{"formula": "HfNbO4", "sg": "I-4m2", "case": "at 16 GPa", "xc": "WC", "N(E) within ~0.2 eV of EF [states/eV per atom]": 0.595}
{"formula": "ZrPd2P2", "sg": "P-3m1", "xc": "DFT-LDA", "N(E) within ~0.2 eV of EF [states/eV per atom]": 0.606}